Simulation summary

orthorhombic Ta<sub>2</sub>O<sub>5</sub>(110) (No. 65), 7.3 Å thick / DFT (PBEsol) / VBM depth below vacuum 6.66 eV
triclinic Ge<sub>6</sub>Se<sub>7</sub>S<sub>5</sub> (No. 1) / DFT (PBEsol) / E<sub>f</sub> -0.27 eV/atom
trigonal CuFeOSe (No. 156) / DFT (PBE) (remark: not the ground state) / magnetic moment per atom 1.08 Bohr magnetons per atom
monoclinic W<sub>2</sub>Mo<sub>2</sub>Ge<sub>3</sub>Si<sub>5</sub> (No. 6), neutral H<sub>i</sub>, 24-atom simulation cell, with respect to the elemental phases / DFT (PBE) (remark: doubtful: it includes the strain energy of another functional's geometry) / energy of formation 1.37 eV
rhombohedral C(10-11) (No. 148), H-terminated 7.1 Å slab / r2SCAN meta-GGA / VBM depth below vacuum 4.29 eV
trigonal SnGe<sub>4</sub>Si (No. 156), neutral Sn<sub>Ge</sub> (next to 3 Ge and 1 Sn), 24-atom simulation cell, with respect to the elemental phases / PET-OMAD-S (machine-learned potential) / energy of formation 0.11 eV
1T-HfS<sub>2</sub>, atomically thin sheet, number of layers: 2 / PBE+D3(BJ) / VBM depth below vacuum 6.33 eV
SnGe2Si5 (P3m1), Ga substituting for Ge (next to 1 Ge and 3 Si), 1 in 8 / DFT-LDA / DOS near E<sub>F</sub> (about ±0.4 eV) 0.095 states/eV per atom